Computed values

Formula	Space group	Case	Theory	Remark	¹⁴N A-tensor eigenvalue of smallest magnitude [MHz]	¹⁴N A-tensor eigenvalue of intermediate magnitude [MHz]	¹⁴N HFC tensor principal value of greatest magnitude [MHz]	Core-polarization correction to the ¹⁴N Fermi-contact hyperfine coupling [MHz]
Si2N2O	Cmc21	Al on Si's site next to a vacancy of O, charge 0, spin 1/2, about C1 symmetry, nucleus: N with 3 Si at 1.71 to 1.74 Å, 1.71 Å from the atom with the most spin, the highest in isotropic coupling's size of 3 such	HSE06	this charge is never the stable one	19.5	19.8	29.8	-2.86
β-Si3N4	-	interstitial Si (Si_i), charge -3, spin 1/2, about C3h symmetry, nucleus: N with 3 Si at 1.74 to 1.76 Å, 3.77 Å from the atom with the most spin, mean of 6 alike	HSE06	-	-0.18	-0.22	0.55	-0.17
GaN	-	interstitial N (N_i), charge +2, spin 1/2, about C1 symmetry, nucleus: N with 1 N at 1.18 Å and 2 Ga at 2.12 to 2.17 Å, part of the defect and with the most spin	HSE06	-	-12.2	-14.4	81.7	-32.0
α-quartz SiO2	P3221	As on Si's site next to N on O's site, charge -1, spin 1/2, about C1 symmetry, nucleus: N with 1 Si at 1.64 Å and 1 As at 1.70 Å, part of the defect, 1.7 Å from the atom with the most spin	HSE06	this charge is never the stable one	2.25	2.64	20.9	-5.44
AlN	-	vacant Al site (VAl), charge 0, spin 3/2, about C3v symmetry, nucleus: N with 3 Al at 1.86 to 1.88 Å, with the most spin, mean of 3 alike	HSE06	-	-0.31	-0.32	32.1	-10.8